Calculated properties

β-Si₃N₄ (#176), Si monovacancy complexed with a H interstitial defect, charge -3, Cs symmetry, local vibrational mode: the 2nd highest of 2 found about its light atoms, a bend or wag of H across its bond to N
functional: RPBE at r²SCAN's lattice
harmonic vibrational frequency: 1174 cm-1

gas-phase reaction BiI → Bi + I
functional: PBE0-D3(BJ)
remark: not checked against measurements; spin-orbit coupling is treated only roughly
bond dissociation enthalpy (BDE) at 298 K: 207.6 kJ mol⁻¹
entropy change of the reaction at 298 K and 1 bar: 94 J/(mol K)

the gas-phase dissociative electron attachment e⁻ + Ta(O)H2 → TaH2⁻ + O
functional: B2GP-PLYP-D3(BJ)//ωB97X-D3(BJ)
remark: not checked against measurements; a ground state's spin is unsure; spin-contaminated
reaction threshold energy from thermochemistry at 0 K: 7.90 eV

TiI* + H* → Ti* + HI* on TiN(100) (mixed N/Ti termination)
functional: harmonic transition-state theory on RPBE//rev-vdW-DF2
remark: no saddle, and the path may rise further
log10 k_fwd (s⁻¹ per site, unit coverages) at 200 °C: -11.5
log10 k_fwd (s⁻¹ per site, unit coverages) at 300 °C: -7.1
log10 k_fwd (s⁻¹ per site, unit coverages) at 400 °C: -4.0

bare Ru(0001) surface, reaction BuPO3H2 → C4H10O3P* + H* (by C-H scission; BuPO3H2 = butylphosphonic acid), cell footprint 1.01 nm²
functional: optB88-vdW//r²SCAN+rVV10
remark: not checked against measurements
reaction energy before product desorption, relative to the separated reactants, with the surface annealed: -1.71 eV

gaseous LaCl2(PH3), name: dichloro(phosphine)lanthanum
functional: ωB97M-V//ωB97X-D3(BJ)
remark: not checked against measurements; a ground state's spin is unsure
adiabatic electron affinity Eea: 0.89 eV

a shorted capacitor of wurtzite AlN (0001) between V(110) electrodes, 8 cation planes thick, bcc V strained to fit the film, abrupt single-domain model
functional: LDA on r²SCAN+rVV10 geometries
remark: not checked against measurements
out-of-plane E-field in the film (negative if depolarizing): 5.4 MV/cm

gas-phase reaction GaEt3(NCMe) → GaEt3 + MeCN, NCMe: acetonitrile
functional: a collision-limit estimate on PBE0-D3(BJ)
remark: not checked against measurements; at the collision or kT/h limit
maximum possible log10 k∞ at 300 °C, k∞ in s⁻¹: 13.1